Crystal & System & Functional & Remark & Result \\
\hline
AuCu3-type LaSn₃ & r2SCAN structure & HSE06 + Boltzmann transport with a constant mean free path & the same calculation in r2SCAN missed its lab check & ordinary weak-field Hall coefficient at 295 K (negative if electron-like) -0.756 ×10⁻¹⁰ m³/C \\
a-SiO₂ with a surface OH coverage of 4.1 per nm² & tricarbonyl(trimethylenemethane)ruthenium adsorbed on a full inhibitor layer of (3-aminopropyl)triethoxysilane (bound by APTES + H* → SiC7H18NO2* + C2H6O; 1.4 per nm²), 1.45 nm² cell, gas at 10 Pa & transition-state theory on rev-vdW-DF2//r2SCAN+rVV10 & not checked against measurements; one patch of a glass that a learned potential made; the slab has a lower form; with estimated vibrations & log10 of the equilibrium fractional coverage by the intact molecule, ignoring reactions (250 °C) -9.2 \\
t-ZrO₂ (100) slab in vacuum (P42/nmc, 8 cation layers) & indexed on a 3.6 × 3.6 × 5.2 Å cell, with 1 × (O added as a peroxide) on each face per 37 Å² cell & r2SCAN+rVV10 & not checked against measurements; it may have no barrier to the lower form; only metastable & spacing between cation layers 1 and 2 (counted from the surface, mean of both faces) 1.460 Å; spacing between cation layers 2 and 3 (counted from the surface, mean of both faces) 1.994 Å; spacing between cation layers 3 and 4 (counted from the surface, mean of both faces) 1.723 Å; spacing between cation layers 4 and 5 (counted from the surface, mean of both faces) 1.857 Å \\
amorphous Si₃N₄ with 4.3 NH₂ and 4.3 NH per 100 Å² of surface & MoO2Cl2 adsorbed on a full inhibitor layer of 1,2,4-triazole (bound by triazole + NH2* → C2H2N3* + NH3; 3.4 per nm²), 1.16 nm² cell & r2SCAN+rVV10 & one patch of a glass that a learned potential made; the slab has a lower form & shortest distance from the molecule's O to the surface's H 2.24 Å; shortest distance from the molecule's Mo to an inhibitor's N 2.29 Å; height of the precursor's Mo above the undisturbed layer's top heavy atom -0.2 Å; net Bader charge of the adsorbed molecule -0.14 e \\
Si₂Cl₆ on clean Si(100)-p(2×2) with buckled dimers & coverage 0.85 per nm², reacted: split into Si2Cl5 (on Si) and Cl (on Si), 1 Si-Cl bond opened & HSE06-D3//r2SCAN+rVV10 & the same calculation in r2SCAN+rVV10 missed its lab check; other products may be lower & reactive adsorption energy from the gas (negative if exothermic) -3.11 eV \\
interstitial B at the coincidence interface of Al₃Sc(111) with Ta-terminated WC-type TaN(0001) & one solute atom per 0.87 nm², matched at 1:4 surface cells, rotated by 0°, TaN strained by -1.6% and -1.6% & DFT-PBEsol & not checked against measurements; an idealized interface, with no sites tried inside the TaN & segregation energy from an interstitial site in bulk Al3Sc (negative if bound) (most stable site) -0.91 eV \\
bare ruthenium(0001) & tricarbonyl(trimethylenemethane)ruthenium adsorbed on a full inhibitor layer of (dimethylamino)trimethylsilane (bound by SiMe3(NMe2) → SiC5H14N* + ½ H2; 1.9 per nm²), less one molecule per cell,, 1.57 nm² cell & r2SCAN+rVV10 & not checked against measurements & molecular adsorption energy (negative if bound) -3.90 eV \\
interstitial O₂ molecule in 3:1:2 amorphous In-Ga-Zn oxide (ratio In:Ga:Zn) & at a site beside a void where it rests at charge 0 as a triplet O2 molecule, with O bonded to Zn at 2.45 Å, and O bonded to no metal & DFT (r2SCAN) & a learned potential made the glass; not checked against measurements, and a related check on crystals missed; one site in one model; includes a lasting rearrangement of the glass & transition level below conduction band (0/-1) 0.03 eV; transition level below conduction band (-1/-2) 0.12 eV \\
gas-phase ligand-exchange reaction ZrCl₄ + BH₃ → ZrHCl₃ + BH₂Cl & - & collision-limit rate theory on PW6B95-D3(BJ)//ωB97X-D3(BJ) & not checked against measurements; no saddle was found, and the real rate may be far lower & log10 of an upper bound on the rate constant in cm³ molecule⁻¹ s⁻¹ (100 °C, high-pressure limit) -21.9; log10 of an upper bound on the rate constant in cm³ molecule⁻¹ s⁻¹ (200 °C, high-pressure limit) -18.8; log10 of an upper bound on the rate constant in cm³ molecule⁻¹ s⁻¹ (300 °C, high-pressure limit) -16.9; log10 of an upper bound on the rate constant in cm³ molecule⁻¹ s⁻¹ (400 °C, high-pressure limit) -15.5 \\
aqueous reaction of the OH⁻ ion with Si(OH)₃-OB(OH)₂ (a model cluster for borosilicate glass) that breaks the Si–O bond & 3 further explicit waters, etchant at 1 mol/L, associative path & LC-ωPBE-D3(BJ)/SMD//B3LYP-D4 & this method missed its lab check & Gibbs energy of the reactant complex relative to the separated reactants (25 °C) -22.7 kJ/mol; Gibbs energy of the first transition state relative to the separated reactants (Si-O forms and H transfer, 25 °C) 33.8 kJ/mol; Gibbs energy of the intermediate relative to the separated reactants (adduct, 25 °C) 5.1 kJ/mol; Gibbs energy of the second transition state relative to the separated reactants (Si-O breaks, 25 °C) 24.7 kJ/mol; Gibbs energy of the product complex relative to the separated reactants (25 °C) -24.8 kJ/mol \\
AlCl_ads → Al_ads + Cl_ads on the (0001) surface of cobalt & - & harmonic transition-state theory on optB88-vdW//rev-vdW-DF2 & the same calculation in rev-vdW-DF2 missed its lab check on barriers & log10 of the forward rate constant in s⁻¹ (200 °C) 4.7; log10 of the forward rate constant in s⁻¹ (300 °C) 6.0; log10 of the forward rate constant in s⁻¹ (400 °C) 7.0; log10 of the backward rate constant in s⁻¹ (300 °C, per site at unit coverages) 10.9; log10 of the reaction probability per collision from the gas (300 °C) 0.0 \\
N dopant at the O site of amorphous Ga-Zn-O with cation ratio Ga:Zn = 1:5 & at an O site originally bonded to Ga at 1.82 Å, Zn at 1.94 Å, Zn at 2.07 Å, Zn at 2.11 Å & HSE06 (relaxed in HSE06) & a learned potential made the glass; not checked against measurements, and a related check on crystals missed; one site in one model; includes a lasting rearrangement of the glass & effective correlation energy U -0.44 eV \\